CH2(ads) on clean Ru(0001), coverage 0.99 per nm², intact by rev-vdW-DF2 -> shortest interfacial C-Ru bond, adsorbate C to substrate Ru 2.07 Å
hexafluorobutadiene adsorbed on bare RuAl(110), coverage 1.00 per nm², intact by rev-vdW-DF2 (remark: at best metastable, as a reacted form is lower in r2SCAN+rVV10) -> shortest interfacial C-Ru bond, adsorbate C to substrate Ru 2.10 Å
CpH adsorbed on Ru/Si-terminated CsCl-type RuSi(110) by rev-vdW-DF2 -> nearest-neighbour C_ads–Ru_surf distance 2.29 Å, largest C-C bond length inside the adsorbate 1.52 Å
benzene adsorbed on bare RuO2(110), coverage 0.85 per nm², intact by r2SCAN+rVV10 (remark: the slab's magnetism is unchecked; the slab's magnetism is probably much exaggerated) -> shortest interfacial C-Ru bond, adsorbate C to substrate Ru 2.25 Å, shortest interfacial C-O bond, adsorbate C to substrate O 1.44 Å, maximum change in C–C bond length upon adsorption 0.225 Å, largest change in C–H bond distance upon adsorption 0.014 Å